Relaxed structures from a DFT study of the W adatom on Si-terminated C11b WSi2(112)

They can include metastable forms and reference structures, such as a clean host or a free molecule. Learned potentials proposed many of the starting structures, and made any amorphous part.

A slab (Si120W49), relaxed in r2SCAN with the first 72 atoms held:
169
Lattice="9.029 -13.6248 0 9.029 13.6248 0 0 0 24" pbc="T T F"
Si 7.861 -11.354 6.5
Si 7.861 -6.812 6.5
Si 12.375 -6.812 6.5
Si 3.346 -2.271 6.5
Si 7.861 -2.271 6.5
Si 12.375 -2.271 6.5
Si 3.346 2.271 6.5
Si 7.861 2.271 6.5
Si 12.375 2.271 6.5
Si 7.861 6.812 6.5
Si 12.375 6.812 6.5
Si 7.861 11.354 6.5
Si 6.716 -9.083 7.166
Si 11.231 -9.083 7.166
Si 6.716 -4.542 7.166
Si 11.231 -4.542 7.166
Si 2.202 0 7.166
Si 6.716 0 7.166
Si 11.231 0 7.166
Si 15.745 0 7.166
Si 6.716 4.542 7.166
Si 11.231 4.542 7.166
Si 6.716 9.083 7.166
Si 11.231 9.083 7.166
W 10.117 -11.354 7.814
W 5.602 -6.812 7.814
W 10.117 -6.812 7.814
W 5.602 -2.271 7.814
W 10.117 -2.271 7.814
W 14.631 -2.271 7.814
W 5.602 2.271 7.814
W 10.117 2.271 7.814
W 14.631 2.271 7.814
W 5.602 6.812 7.814
W 10.117 6.812 7.814
W 10.117 11.354 7.814
Si 9.003 -9.083 8.463
Si 4.489 -4.542 8.463
Si 9.003 -4.542 8.463
Si 13.518 -4.542 8.463
Si 4.489 0 8.463
Si 9.003 0 8.463
Si 13.518 0 8.463
Si 18.032 0 8.463
Si 4.489 4.542 8.463
Si 9.003 4.542 8.463
Si 13.518 4.542 8.463
Si 9.003 9.083 8.463
Si 7.859 -11.354 9.129
Si 7.859 -6.812 9.129
Si 12.373 -6.812 9.129
Si 3.344 -2.271 9.129
Si 7.859 -2.271 9.129
Si 12.373 -2.271 9.129
Si 3.344 2.271 9.129
Si 7.858 2.271 9.129
Si 12.373 2.271 9.129
Si 7.858 6.812 9.129
Si 12.373 6.812 9.129
Si 7.859 11.354 9.129
W 6.745 -9.083 9.777
W 11.259 -9.083 9.777
W 6.745 -4.542 9.777
W 11.259 -4.542 9.777
W 2.23 0 9.777
W 6.745 0 9.777
W 11.259 0 9.777
W 15.774 0 9.777
W 6.745 4.542 9.777
W 11.259 4.542 9.777
W 6.745 9.083 9.777
W 11.259 9.083 9.777
Si 10.129 -11.362 10.409
Si 5.613 -6.813 10.425
Si 10.13 -6.817 10.428
Si 5.613 -2.266 10.428
Si 10.124 -2.268 10.431
Si 14.637 -2.272 10.426
Si 5.606 2.276 10.402
Si 10.124 2.268 10.433
Si 14.635 2.268 10.421
Si 5.62 6.816 10.426
Si 10.131 6.809 10.429
Si 10.13 11.347 10.425
Si 4.48 4.561 11.045
Si 9.001 -9.092 11.114
Si 4.483 -4.538 11.102
Si 8.99 -4.54 11.102
Si 13.507 -4.535 11.102
Si 4.472 0.005 11.105
Si 8.982 0.005 11.106
Si 13.5 0.002 11.098
Si 18.017 -0.016 11.086
Si 8.994 4.544 11.097
Si 13.514 4.541 11.104
Si 8.998 9.085 11.098
W 7.873 -11.363 11.746
W 12.376 -2.267 11.748
W 3.346 2.272 11.739
W 12.377 2.273 11.748
W 12.39 6.818 11.745
W 7.864 11.347 11.74
W 7.878 -6.825 11.754
W 12.369 -6.805 11.765
W 3.358 -2.266 11.753
W 7.865 -2.272 11.752
W 7.846 2.273 11.756
W 7.871 6.826 11.75
Si 11.224 -0.004 12.349
Si 15.738 -0.007 12.338
Si 11.244 4.535 12.345
Si 6.727 9.088 12.341
Si 11.244 9.074 12.347
Si 6.746 -9.095 12.358
Si 11.255 -9.104 12.397
Si 6.726 -4.535 12.353
Si 11.238 -4.545 12.352
Si 2.204 -0.022 12.359
Si 6.707 0.022 12.377
Si 6.748 4.546 12.354
Si 10.113 -11.439 13.11
Si 5.55 2.265 13.07
Si 5.649 -6.82 13.209
Si 10.145 -6.806 13.177
Si 5.627 -2.262 13.217
Si 14.67 -2.256 13.213
Si 10.147 -2.238 13.216
Si 10.147 2.292 13.224
Si 14.672 2.271 13.217
Si 10.174 6.829 13.22
Si 5.684 6.865 13.217
Si 10.154 11.365 13.216
W 17.958 -0.044 13.628
W 8.974 4.539 13.65
W 4.519 4.624 13.56
W 9.022 -9.125 13.69
W 8.96 -4.558 13.664
W 4.458 -4.534 13.656
W 13.476 -4.534 13.66
W 4.399 0.047 13.667
W 8.931 0.009 13.66
W 13.466 -0.002 13.652
W 13.494 4.542 13.659
W 8.967 9.085 13.652
Si 7.87 -11.366 14.34
Si 7.905 -6.855 14.34
Si 7.903 -2.313 14.344
Si 12.415 -2.209 14.345
Si 12.424 2.323 14.345
Si 12.427 6.861 14.344
Si 7.891 11.375 14.337
Si 12.487 -6.759 14.356
Si 3.391 -2.19 14.359
Si 7.847 2.314 14.366
Si 7.948 6.878 14.354
W 3.102 2.766 14.569
Si 6.685 -9.079 14.839
Si 6.646 -4.717 14.832
Si 11.151 -4.206 14.813
Si 15.667 0.11 14.809
Si 11.123 0.323 14.814
Si 2.063 0.487 14.801
Si 11.152 4.827 14.807
Si 6.642 9.327 14.81
Si 11.154 9.419 14.806
Si 6.607 -0.346 14.851
Si 6.695 4.911 14.871
Si 11.184 -8.623 15.079
Si 5.486 2.856 15.466

A slab (Si120W49), relaxed in r2SCAN with the first 72 atoms held:
169
Lattice="9.029 -13.6248 0 9.029 13.6248 0 0 0 24" pbc="T T F"
Si 7.861 -11.354 6.5
Si 7.861 -6.812 6.5
Si 12.375 -6.812 6.5
Si 3.346 -2.271 6.5
Si 7.861 -2.271 6.5
Si 12.375 -2.271 6.5
Si 3.346 2.271 6.5
Si 7.861 2.271 6.5
Si 12.375 2.271 6.5
Si 7.861 6.812 6.5
Si 12.375 6.812 6.5
Si 7.861 11.354 6.5
Si 6.716 -9.083 7.166
Si 11.231 -9.083 7.166
Si 6.716 -4.542 7.166
Si 11.231 -4.542 7.166
Si 2.202 0 7.166
Si 6.716 0 7.166
Si 11.231 0 7.166
Si 15.745 0 7.166
Si 6.716 4.542 7.166
Si 11.231 4.542 7.166
Si 6.716 9.083 7.166
Si 11.231 9.083 7.166
W 10.117 -11.354 7.814
W 5.602 -6.812 7.814
W 10.117 -6.812 7.814
W 5.602 -2.271 7.814
W 10.117 -2.271 7.814
W 14.631 -2.271 7.814
W 5.602 2.271 7.814
W 10.117 2.271 7.814
W 14.631 2.271 7.814
W 5.602 6.812 7.814
W 10.117 6.812 7.814
W 10.117 11.354 7.814
Si 9.003 -9.083 8.463
Si 4.489 -4.542 8.463
Si 9.003 -4.542 8.463
Si 13.518 -4.542 8.463
Si 4.489 0 8.463
Si 9.003 0 8.463
Si 13.518 0 8.463
Si 18.032 0 8.463
Si 4.489 4.542 8.463
Si 9.003 4.542 8.463
Si 13.518 4.542 8.463
Si 9.003 9.083 8.463
Si 7.859 -11.354 9.129
Si 7.859 -6.812 9.129
Si 12.373 -6.812 9.129
Si 3.344 -2.271 9.129
Si 7.859 -2.271 9.129
Si 12.373 -2.271 9.129
Si 3.344 2.271 9.129
Si 7.858 2.271 9.129
Si 12.373 2.271 9.129
Si 7.858 6.812 9.129
Si 12.373 6.812 9.129
Si 7.859 11.354 9.129
W 6.745 -9.083 9.777
W 11.259 -9.083 9.777
W 6.745 -4.542 9.777
W 11.259 -4.542 9.777
W 2.23 0 9.777
W 6.745 0 9.777
W 11.259 0 9.777
W 15.774 0 9.777
W 6.745 4.542 9.777
W 11.259 4.542 9.777
W 6.745 9.083 9.777
W 11.259 9.083 9.777
Si 10.127 -11.356 10.427
Si 5.612 -6.814 10.424
Si 10.131 -6.808 10.431
Si 5.615 -2.271 10.429
Si 10.127 -2.274 10.429
Si 14.64 -2.276 10.429
Si 5.615 2.268 10.432
Si 10.13 2.268 10.428
Si 14.65 2.276 10.441
Si 5.612 6.81 10.431
Si 10.124 6.81 10.421
Si 10.127 11.355 10.427
Si 8.986 -9.064 11.019
Si 4.479 -4.538 11.093
Si 8.995 -4.538 11.101
Si 13.503 -4.546 11.109
Si 4.477 -0.004 11.108
Si 8.995 0 11.1
Si 13.508 -0.001 11.1
Si 18.023 -0.005 11.103
Si 4.482 4.54 11.073
Si 8.997 4.541 11.1
Si 13.506 4.538 11.113
Si 8.991 9.082 11.098
W 7.86 -6.795 11.732
W 3.359 -2.278 11.747
W 7.869 -2.263 11.747
W 12.383 -2.272 11.746
W 7.872 2.267 11.748
W 12.385 2.272 11.746
W 7.87 6.814 11.747
W 12.385 6.815 11.741
W 7.865 11.343 11.745
W 7.877 -11.343 11.794
W 12.377 -6.811 11.767
W 3.35 2.26 11.76
Si 6.724 -4.543 12.343
Si 2.209 0.006 12.349
Si 6.722 -0.003 12.349
Si 11.242 -0.008 12.349
Si 15.749 0.013 12.35
Si 6.73 4.529 12.337
Si 11.247 4.539 12.348
Si 6.718 9.07 12.347
Si 11.241 9.078 12.345
Si 6.695 -9.082 12.392
Si 11.269 -9.095 12.353
Si 11.232 -4.557 12.354
Si 10.165 -11.363 13.222
Si 5.61 -6.794 13.157
Si 10.164 -2.253 13.222
Si 14.662 -2.296 13.2
Si 5.636 -2.237 13.219
Si 5.629 2.28 13.214
Si 10.161 2.281 13.21
Si 5.626 6.808 13.204
Si 10.164 6.812 13.216
Si 10.165 11.333 13.213
Si 10.169 -6.802 13.266
Si 14.686 2.278 13.308
W 8.954 -9.056 13.54
W 13.48 -0.009 13.649
W 18.003 -0.034 13.647
W 4.469 4.526 13.599
W 13.456 -4.566 13.676
W 4.452 -4.546 13.65
W 8.957 -4.535 13.651
W 4.423 0.007 13.673
W 8.963 0 13.656
W 8.977 4.542 13.654
W 13.485 4.553 13.674
W 8.959 9.077 13.656
Si 7.895 -6.763 14.299
Si 3.369 -2.309 14.339
Si 7.905 -2.212 14.341
Si 12.412 -2.223 14.341
Si 7.9 2.319 14.337
Si 12.42 2.307 14.336
Si 7.89 6.822 14.335
Si 12.411 6.828 14.334
Si 7.888 11.322 14.333
Si 7.895 -11.493 14.444
Si 12.384 -6.92 14.432
Si 3.319 2.383 14.413
Si 6.639 -4.218 14.809
Si 11.14 -4.243 14.816
Si 2.132 -0.214 14.815
Si 15.676 -0.216 14.818
Si 6.631 0.28 14.816
Si 11.16 0.25 14.823
Si 6.638 4.73 14.799
Si 11.185 4.679 14.817
Si 11.17 9.039 14.834
Si 6.64 9.099 14.828
W 10.978 -9.079 14.965
Si 6.713 -8.736 14.994
Si 8.628 -9.862 15.978

A slab (Si120W49), relaxed in r2SCAN with the first 72 atoms held:
169
Lattice="9.029 -13.6248 0 9.029 13.6248 0 0 0 24" pbc="T T F"
Si 7.861 -11.354 6.5
Si 7.861 -6.812 6.5
Si 12.375 -6.812 6.5
Si 3.346 -2.271 6.5
Si 7.861 -2.271 6.5
Si 12.375 -2.271 6.5
Si 3.346 2.271 6.5
Si 7.861 2.271 6.5
Si 12.375 2.271 6.5
Si 7.861 6.812 6.5
Si 12.375 6.812 6.5
Si 7.861 11.354 6.5
Si 6.716 -9.083 7.166
Si 11.231 -9.083 7.166
Si 6.716 -4.542 7.166
Si 11.231 -4.542 7.166
Si 2.202 0 7.166
Si 6.716 0 7.166
Si 11.231 0 7.166
Si 15.745 0 7.166
Si 6.716 4.542 7.166
Si 11.231 4.542 7.166
Si 6.716 9.083 7.166
Si 11.231 9.083 7.166
W 10.117 -11.354 7.814
W 5.602 -6.812 7.814
W 10.117 -6.812 7.814
W 5.602 -2.271 7.814
W 10.117 -2.271 7.814
W 14.631 -2.271 7.814
W 5.602 2.271 7.814
W 10.117 2.271 7.814
W 14.631 2.271 7.814
W 5.602 6.812 7.814
W 10.117 6.812 7.814
W 10.117 11.354 7.814
Si 9.003 -9.083 8.463
Si 4.489 -4.542 8.463
Si 9.003 -4.542 8.463
Si 13.518 -4.542 8.463
Si 4.489 0 8.463
Si 9.003 0 8.463
Si 13.518 0 8.463
Si 18.032 0 8.463
Si 4.489 4.542 8.463
Si 9.003 4.542 8.463
Si 13.518 4.542 8.463
Si 9.003 9.083 8.463
Si 7.859 -11.354 9.129
Si 7.859 -6.812 9.129
Si 12.373 -6.812 9.129
Si 3.344 -2.271 9.129
Si 7.859 -2.271 9.129
Si 12.373 -2.271 9.129
Si 3.344 2.271 9.129
Si 7.858 2.271 9.129
Si 12.373 2.271 9.129
Si 7.858 6.812 9.129
Si 12.373 6.812 9.129
Si 7.859 11.354 9.129
W 6.745 -9.083 9.777
W 11.259 -9.083 9.777
W 6.745 -4.542 9.777
W 11.259 -4.542 9.777
W 2.23 0 9.777
W 6.745 0 9.777
W 11.259 0 9.777
W 15.774 0 9.777
W 6.745 4.542 9.777
W 11.259 4.542 9.777
W 6.745 9.083 9.777
W 11.259 9.083 9.777
Si 10.133 -11.354 10.434
Si 5.613 -6.81 10.427
Si 10.127 -6.81 10.424
Si 5.616 -2.27 10.428
Si 10.123 -2.27 10.419
Si 14.64 -2.269 10.413
Si 5.608 2.279 10.425
Si 10.129 2.274 10.424
Si 14.64 2.277 10.424
Si 5.614 6.811 10.428
Si 10.131 6.811 10.424
Si 10.12 11.349 10.394
Si 8.995 -9.073 11.098
Si 4.477 -4.549 11.107
Si 8.991 -4.542 11.099
Si 13.507 -4.542 11.097
Si 4.476 0.006 11.073
Si 8.997 0 11.096
Si 13.505 0.001 11.094
Si 18.021 0.006 11.076
Si 4.476 4.544 11.1
Si 8.996 4.542 11.095
Si 13.51 4.541 11.099
Si 8.992 9.065 11.081
W 7.868 -6.811 11.747
W 12.382 -6.799 11.748
W 7.868 -2.274 11.748
W 12.388 -2.267 11.747
W 7.87 2.276 11.738
W 12.388 2.268 11.749
W 7.871 6.808 11.738
W 12.388 6.808 11.746
W 7.881 -11.353 11.759
W 3.344 -2.273 11.762
W 3.353 2.282 11.779
W 7.87 11.342 11.778
Si 11.239 -4.54 12.348
Si 2.203 -0.046 12.321
Si 6.74 0.015 12.335
Si 11.236 0.004 12.345
Si 15.744 0.014 12.341
Si 11.243 4.545 12.35
Si 6.726 4.553 12.346
Si 6.725 -9.083 12.355
Si 11.239 -9.091 12.362
Si 6.717 -4.527 12.353
Si 6.722 9.085 12.353
Si 11.239 9.067 12.356
Si 10.128 11.283 13.059
Si 10.149 -11.299 13.234
Si 5.638 -6.811 13.213
Si 10.155 -6.79 13.19
Si 5.634 -2.289 13.216
Si 10.16 -2.268 13.207
Si 14.642 -2.291 13.163
Si 5.662 2.272 13.175
Si 10.152 2.264 13.223
Si 14.662 2.259 13.226
Si 5.651 6.813 13.212
Si 10.163 6.786 13.215
W 4.436 -0.002 13.609
W 8.971 0.001 13.648
W 18.001 -0.008 13.617
W 8.968 4.545 13.647
W 8.952 9.037 13.615
W 8.958 -9.064 13.653
W 4.422 -4.515 13.675
W 8.959 -4.542 13.657
W 13.477 -4.526 13.655
W 13.467 -0.004 13.652
W 13.483 4.54 13.654
W 4.454 4.578 13.654
Si 7.87 -11.395 14.338
Si 7.89 -6.835 14.34
Si 12.43 -6.746 14.343
Si 7.914 -2.314 14.344
Si 12.399 -2.265 14.337
Si 7.875 2.233 14.339
Si 12.407 2.24 14.34
Si 7.889 6.764 14.33
Si 12.424 6.754 14.344
Si 3.297 -2.2 14.399
Si 3.549 2.425 14.496
Si 7.959 11.278 14.461
Si 6.657 -9.216 14.843
Si 11.14 -8.703 14.83
Si 6.617 -4.799 14.828
Si 11.159 -4.401 14.834
Si 6.624 -0.314 14.787
Si 15.657 -0.339 14.798
Si 11.159 -0.091 14.828
W 2.175 0.442 14.81
Si 11.16 4.309 14.829
Si 6.669 4.371 14.827
Si 11.137 8.741 14.834
Si 6.655 8.831 14.83
Si 10.095 11.971 15.553

A slab (Si120W49), relaxed in r2SCAN with the first 72 atoms held:
169
Lattice="9.029 -13.6248 0 9.029 13.6248 0 0 0 24" pbc="T T F"
Si 7.861 -11.354 6.5
Si 7.861 -6.812 6.5
Si 12.375 -6.812 6.5
Si 3.346 -2.271 6.5
Si 7.861 -2.271 6.5
Si 12.375 -2.271 6.5
Si 3.346 2.271 6.5
Si 7.861 2.271 6.5
Si 12.375 2.271 6.5
Si 7.861 6.812 6.5
Si 12.375 6.812 6.5
Si 7.861 11.354 6.5
Si 6.716 -9.083 7.166
Si 11.231 -9.083 7.166
Si 6.716 -4.542 7.166
Si 11.231 -4.542 7.166
Si 2.202 0 7.166
Si 6.716 0 7.166
Si 11.231 0 7.166
Si 15.745 0 7.166
Si 6.716 4.542 7.166
Si 11.231 4.542 7.166
Si 6.716 9.083 7.166
Si 11.231 9.083 7.166
W 10.117 -11.354 7.814
W 5.602 -6.812 7.814
W 10.117 -6.812 7.814
W 5.602 -2.271 7.814
W 10.117 -2.271 7.814
W 14.631 -2.271 7.814
W 5.602 2.271 7.814
W 10.117 2.271 7.814
W 14.631 2.271 7.814
W 5.602 6.812 7.814
W 10.117 6.812 7.814
W 10.117 11.354 7.814
Si 9.003 -9.083 8.463
Si 4.489 -4.542 8.463
Si 9.003 -4.542 8.463
Si 13.518 -4.542 8.463
Si 4.489 0 8.463
Si 9.003 0 8.463
Si 13.518 0 8.463
Si 18.032 0 8.463
Si 4.489 4.542 8.463
Si 9.003 4.542 8.463
Si 13.518 4.542 8.463
Si 9.003 9.083 8.463
Si 7.859 -11.354 9.129
Si 7.859 -6.812 9.129
Si 12.373 -6.812 9.129
Si 3.344 -2.271 9.129
Si 7.859 -2.271 9.129
Si 12.373 -2.271 9.129
Si 3.344 2.271 9.129
Si 7.858 2.271 9.129
Si 12.373 2.271 9.129
Si 7.858 6.812 9.129
Si 12.373 6.812 9.129
Si 7.859 11.354 9.129
W 6.745 -9.083 9.777
W 11.259 -9.083 9.777
W 6.745 -4.542 9.777
W 11.259 -4.542 9.777
W 2.23 0 9.777
W 6.745 0 9.777
W 11.259 0 9.777
W 15.774 0 9.777
W 6.745 4.542 9.777
W 11.259 4.542 9.777
W 6.745 9.083 9.777
W 11.259 9.083 9.777
Si 10.13 -11.358 10.374
Si 5.611 -6.814 10.408
Si 10.123 -6.807 10.405
Si 5.614 -2.269 10.432
Si 10.132 -2.273 10.427
Si 14.644 -2.275 10.428
Si 5.606 2.265 10.411
Si 10.131 2.271 10.424
Si 14.616 2.261 10.4
Si 5.618 6.809 10.426
Si 10.12 6.809 10.418
Si 10.131 11.34 10.431
Si 8.994 -9.081 11.048
Si 4.482 -4.533 11.096
Si 8.992 -4.529 11.095
Si 13.511 -4.532 11.104
Si 4.483 0.01 11.116
Si 8.999 0.001 11.091
Si 13.509 0.001 11.098
Si 18.021 -0.029 11.084
Si 4.482 4.537 11.098
Si 8.992 4.547 11.098
Si 13.498 4.544 11.091
Si 8.991 9.084 11.101
W 7.853 -11.358 11.725
W 7.873 -2.264 11.743
W 12.39 -2.266 11.744
W 7.872 2.273 11.74
W 12.386 2.275 11.744
W 7.863 6.814 11.746
W 12.388 6.819 11.735
W 7.87 11.349 11.747
W 7.876 -6.804 11.814
W 12.384 -6.812 11.758
W 3.362 -2.272 11.752
W 3.357 2.258 11.789
Si 6.693 -9.122 12.318
Si 6.735 -0.011 12.341
Si 11.246 -0.001 12.34
Si 15.745 -0.011 12.347
Si 11.23 4.539 12.347
Si 6.718 9.069 12.348
Si 11.234 9.076 12.345
Si 11.252 -9.016 12.351
Si 6.73 -4.549 12.367
Si 11.243 -4.536 12.35
Si 2.224 -0.063 12.359
Si 6.73 4.545 12.368
Si 10.029 -11.442 12.896
Si 10.149 -6.761 13.084
Si 5.57 -6.75 13.104
Si 5.682 2.284 13.09
Si 14.671 -2.257 13.213
Si 5.653 -2.25 13.217
Si 10.175 -2.244 13.208
Si 10.16 2.294 13.224
Si 14.667 2.299 13.234
Si 5.641 6.845 13.222
Si 10.167 6.832 13.218
Si 10.163 11.38 13.248
W 8.941 -9.073 13.552
W 8.959 -4.498 13.641
W 8.986 -0.001 13.641
W 17.973 -0.009 13.639
W 13.465 4.559 13.642
W 13.459 -4.557 13.665
W 4.442 -4.533 13.655
W 4.489 -0.016 13.701
W 13.482 0.004 13.652
W 4.455 4.549 13.655
W 8.973 4.545 13.651
W 8.954 9.078 13.653
Si 7.928 -11.269 14.345
Si 7.937 -2.206 14.338
Si 12.436 -2.203 14.344
Si 7.906 2.33 14.343
Si 12.438 2.336 14.342
Si 7.952 6.869 14.347
Si 12.413 6.877 14.333
Si 7.922 11.403 14.348
Si 12.393 -6.852 14.397
Si 3.422 -2.201 14.378
W 11.109 -10.129 14.578
Si 6.641 -8.495 14.68
Si 8.222 -6.741 14.709
Si 2.114 0.826 14.662
Si 6.616 -4.159 14.807
Si 11.148 -4.173 14.802
Si 6.711 0.264 14.789
Si 11.168 0.311 14.799
Si 15.675 0.319 14.799
Si 11.152 4.848 14.809
Si 6.624 4.972 14.846
Si 6.615 9.418 14.805
Si 11.134 9.455 14.795
Si 4.097 2.189 14.901
Si 10.328 -7.78 15.437

A slab (Si120W49), relaxed in r2SCAN with the first 72 atoms held:
169
Lattice="9.029 -13.6248 0 9.029 13.6248 0 0 0 24" pbc="T T F"
Si 7.861 -11.354 6.5
Si 7.861 -6.812 6.5
Si 12.375 -6.812 6.5
Si 3.346 -2.271 6.5
Si 7.861 -2.271 6.5
Si 12.375 -2.271 6.5
Si 3.346 2.271 6.5
Si 7.861 2.271 6.5
Si 12.375 2.271 6.5
Si 7.861 6.812 6.5
Si 12.375 6.812 6.5
Si 7.861 11.354 6.5
Si 6.716 -9.083 7.166
Si 11.231 -9.083 7.166
Si 6.716 -4.542 7.166
Si 11.231 -4.542 7.166
Si 2.202 0 7.166
Si 6.716 0 7.166
Si 11.231 0 7.166
Si 15.745 0 7.166
Si 6.716 4.542 7.166
Si 11.231 4.542 7.166
Si 6.716 9.083 7.166
Si 11.231 9.083 7.166
W 10.117 -11.354 7.814
W 5.602 -6.812 7.814
W 10.117 -6.812 7.814
W 5.602 -2.271 7.814
W 10.117 -2.271 7.814
W 14.631 -2.271 7.814
W 5.602 2.271 7.814
W 10.117 2.271 7.814
W 14.631 2.271 7.814
W 5.602 6.812 7.814
W 10.117 6.812 7.814
W 10.117 11.354 7.814
Si 9.003 -9.083 8.463
Si 4.489 -4.542 8.463
Si 9.003 -4.542 8.463
Si 13.518 -4.542 8.463
Si 4.489 0 8.463
Si 9.003 0 8.463
Si 13.518 0 8.463
Si 18.032 0 8.463
Si 4.489 4.542 8.463
Si 9.003 4.542 8.463
Si 13.518 4.542 8.463
Si 9.003 9.083 8.463
Si 7.859 -11.354 9.129
Si 7.859 -6.812 9.129
Si 12.373 -6.812 9.129
Si 3.344 -2.271 9.129
Si 7.859 -2.271 9.129
Si 12.373 -2.271 9.129
Si 3.344 2.271 9.129
Si 7.858 2.271 9.129
Si 12.373 2.271 9.129
Si 7.858 6.812 9.129
Si 12.373 6.812 9.129
Si 7.859 11.354 9.129
W 6.745 -9.083 9.777
W 11.259 -9.083 9.777
W 6.745 -4.542 9.777
W 11.259 -4.542 9.777
W 2.23 0 9.777
W 6.745 0 9.777
W 11.259 0 9.777
W 15.774 0 9.777
W 6.745 4.542 9.777
W 11.259 4.542 9.777
W 6.745 9.083 9.777
W 11.259 9.083 9.777
Si 5.614 -6.809 10.428
Si 10.124 -6.805 10.432
Si 5.613 -2.266 10.43
Si 10.125 -2.267 10.427
Si 14.636 -2.27 10.415
Si 5.622 2.275 10.428
Si 10.128 2.273 10.424
Si 14.641 2.276 10.424
Si 5.614 6.814 10.431
Si 10.13 6.813 10.424
Si 10.12 11.352 10.398
Si 10.12 -11.352 10.478
Si 8.991 -9.086 11.105
Si 4.479 -4.546 11.103
Si 8.992 -4.54 11.102
Si 13.509 -4.542 11.097
Si 4.48 -0.003 11.114
Si 8.992 -0.003 11.101
Si 13.506 -0.003 11.091
Si 18.015 0.011 11.089
Si 8.998 4.542 11.094
Si 13.51 4.539 11.094
Si 4.482 4.552 11.113
Si 8.996 9.068 11.092
W 7.863 -11.35 11.744
W 7.869 -6.81 11.749
W 7.862 -2.268 11.75
W 12.385 -2.271 11.742
W 7.873 2.273 11.744
W 12.382 2.265 11.741
W 7.873 6.809 11.739
W 12.388 6.804 11.742
W 12.382 -6.816 11.754
W 3.344 -2.264 11.756
W 3.335 2.274 11.773
W 7.872 11.341 11.774
Si 11.228 -9.073 12.344
Si 6.72 -4.532 12.35
Si 11.238 -4.53 12.35
Si 2.193 -0.029 12.347
Si 11.233 0.008 12.345
Si 11.242 4.542 12.344
Si 6.73 4.556 12.343
Si 6.726 -9.074 12.354
Si 6.72 0.008 12.356
Si 15.744 -0.001 12.351
Si 6.726 9.086 12.351
Si 11.242 9.079 12.352
Si 10.138 11.313 13.052
Si 5.648 -6.825 13.213
Si 10.162 -6.817 13.232
Si 5.644 -2.291 13.227
Si 10.156 -2.285 13.218
Si 14.653 -2.286 13.191
Si 5.693 2.265 13.191
Si 10.16 2.251 13.218
Si 14.655 2.251 13.168
Si 5.667 6.819 13.235
Si 10.165 6.783 13.204
W 10.348 -11.395 13.495
W 13.485 -4.527 13.648
W 13.471 -0.003 13.646
W 17.967 -0.039 13.626
W 8.972 4.544 13.644
W 13.481 4.534 13.65
W 8.966 9.052 13.638
W 8.951 -9.085 13.668
W 4.436 -4.534 13.659
W 8.958 -4.532 13.654
W 4.446 -0.007 13.691
W 8.958 0.008 13.653
W 4.48 4.6 13.69
Si 7.877 -11.416 14.316
Si 12.42 -2.318 14.339
Si 12.434 2.216 14.34
Si 12.447 6.737 14.339
Si 7.913 6.771 14.334
Si 7.916 -6.847 14.35
Si 12.443 -6.826 14.357
Si 3.364 -2.278 14.365
Si 7.918 -2.321 14.35
Si 7.905 2.231 14.352
Si 7.922 11.296 14.444
Si 3.616 2.318 14.464
Si 6.619 -9.341 14.831
Si 11.175 -9.313 14.842
Si 6.621 -4.835 14.813
Si 11.144 -4.838 14.819
Si 6.627 -0.353 14.829
Si 11.138 -0.308 14.806
Si 15.645 -0.256 14.821
Si 11.148 4.22 14.807
Si 6.685 4.297 14.818
Si 11.149 8.67 14.814
Si 6.644 8.813 14.822
Si 2.149 0.316 14.937
Si 10.138 11.8 15.489
